compound & system & functional & remark & forward activation barrier from the adsorbed reactant [eV] \\
\hline
H$_2$O$_2$* → OOH* + H* on acac-precovered Ir(111) (3.1 acac/nm²) & 1.61 nm² cell, acac: acetylacetonate & r²SCAN+rVV10//rev-vdW-DF2 & the same calculation in rev-vdW-DF2 missed its lab check on clean surfaces' barriers; the layer has a lower arrangement that the search missed; the search may have missed a lower arrangement of the layer & 0.43 \\